monoclinic ZnSiN2 (space group P21/c), at 5 GPa by LAK (remark: doubtful: it includes the strain energy of another functional's geometry) → enthalpy relative to the R3m structure -263.8 meV/atom